Ta at the Σ7 symmetric tilt GB with (321) boundary plane and [-111] rotation axis in fcc Cu, area per solute atom of 0.96 nm²
functional: DFT (PBEsol)
remark: the same calculation in r2SCAN missed its lab check
ΔE_seg for the most stable segregation site, bulk Cu substitutional reference (negative = attractive): -0.79 eV